At the r2SCAN+U level, MgVO3 (#62) shows a spacing between the uppermost valence band and the next one of like spin of 0.00 eV. At the r²SCAN level, CsRuTeO6 (#74) shows a spacing between the uppermost valence band and the next one of like spin of 0.00 eV. According to r2SCAN+rVV10, CrW2Se2S4 (#160) has a spacing between the uppermost valence band and the next one of like spin of 0.30 eV. At the r2SCAN+U level, La4Co3O9 (#62) shows a spacing between the uppermost valence band and the next one of like spin of 0.00 eV. According to r²SCAN, InGaIrO6 (#163) has a spacing between the uppermost valence band and the next one of like spin of 0.04 eV. According to r²SCAN, K3Ba2TcO6 (C2/m) has a spacing between the uppermost valence band and the next one of like spin of 0.05 eV. According to r²SCAN, CuVO3F (#2) has a spacing between the uppermost valence band and the next one of like spin of 0.03 eV. According to r²SCAN, Mg4MnS5 (C2/m) has a spacing between the uppermost valence band and the next one of like spin of 0.02 eV. According to r²SCAN, BaCuPd2F8 (#2) has a spacing between the uppermost valence band and the next one of like spin of 0.00 eV. According to r2SCAN+rVV10, CaEuH2I2 (#99) has a spacing between the uppermost valence band and the next one of like spin of 0.00 eV and an energy spacing ΔE between the α- and β-spin valence-band tops of 2.44 eV. According to r2SCAN+U, BiMg30CoO32 (#123) has a spacing between the uppermost valence band and the next one of like spin of 0.00 eV and an energy spacing ΔE between the α- and β-spin valence-band tops of 0.81 eV. According to r2SCAN+U+rVV10, Mn(NH3)2Cl2 (#12) has a spacing between the uppermost valence band and the next one of like spin of 0.71 eV.